DFT results

Compound	Symmetry	System	Theory	DOS within ~0.2 eV of E<sub>F</sub> [states/eV per atom]	Spin polarization near the Fermi level [%]	Maximum local spin moment [μB]	E(ε) − E(0) [meV atom⁻¹]	Mean biaxial stress (tension positive) [GPa]
MnCoTe<sub>2</sub>	Pmma	under biaxial strain of -1% in the (001) plane	PBEsol	0.841	-1.37	2.496	1.732	-1.520